First-principles data

Crystal & Space group & Functional & Result \\
\hline
HfPd8Sn2 & C2/m & r²SCAN & formation energy per atom -0.6 eV/atom \\
BaGa$_2$Se$_4$ & I422 & r2SCAN+rVV10 & hole effective mass in the ab plane 0.96 m_e; effective mass of holes in the c direction 1.1 m_e \\